Q: What does r²SCAN+rVV10 give for a neutral Al-on-Mn antisite in Mn2AgAl3 [P4/mmm] (24-atom cell)?
A: The average DOS within approximately ±0.4 eV of the Fermi level is 0.389 states/eV per atom, the spin polarization near EF is -10.65 %, the net spin magnetisation per cell is 19.52 μ_B and the highest spin magnetic moment among all atomic sites is 3.024 μ_B.

Task: estimate the r²SCAN+SOC result for tetragonal Ir2ZnGa [P4/mmm, no. 123].
Answer: average DOS within approximately ±0.4 eV of the Fermi level 0.294 states/eV per atom

Q: What does r²SCAN+D3(BJ) give for the (11-20) surface of In3GaAsSb3 [R3m] (11.2 Å film)?
A: The electron affinity is 4.07 eV.

Q: What does PBEsol give for a Cs substitutional on K in trigonal potassium hexafluoroiridate(IV) (K2IrF6) [P-3m1, no. 164] (1 in every 6 substituted)?
A: The average DOS within approximately ±0.4 eV of the Fermi level is 0.569 states/eV per atom, the spin polarization near EF is -59.13 %, the net spin magnetisation per cell is 3 μ_B and the highest spin magnetic moment among all atomic sites is 0.549 μ_B.